- cubic Ti3Hg in Pm-3m, #221: LDA bulk elastic modulus 139 GPa
- LuGa3 in Pm-3m: r2SCAN bulk elastic modulus 82 GPa
- orthorhombic Al5InP6 in Pmm2, #25: r2SCAN bulk elastic modulus 87 GPa
- cubic ordered Sn0.125Si0.875 in P-43m, #215: PBE bulk elastic modulus 79 GPa
- Sr2AlVO6 in Fm-3m: CHGNet 0.3.0 (machine-learned potential) bulk elastic modulus 156 GPa
- Fe3Co3Pb2C2 in Pmmm: SevenNet-0 (machine-learned potential) bulk elastic modulus 141 GPa
- HgMg3S3Se in P3m1: PBE bulk elastic modulus 51 GPa
- cubic Sn2Au in Fm-3m, #225, on the lattice of IrSn2: PET-OMAD-S (machine-learned potential) bulk elastic modulus 150 GPa